Simulation summary

Compound, System, Functional, Remark, Energy relative to 3 perovskite BaSnO3 + 1 rock-salt BaO [meV per formula unit]
Ruddlesden-Popper Ba4Sn3O10, stress-free, r2SCAN+rVV10, not checked against measurements, -456.4